Simulation summary

B1 sodium fluoride, +1.6% biaxial strain parallel to (001), zero out-of-plane strain
functional: PBEsol+D3(BJ)
computed bandgap: 6.24 eV
experiment: unstrained NaF (Fm-3m): band gap 11.5 eV (approximate value)

As2 Na2 O1 Sc2 (I4/mmm, no. 139), under uniaxial strain of +2.4% in the [001] direction
functional: SevenNet-l3i5 (machine-learned potential)
V/N: 20.5 A^3/atom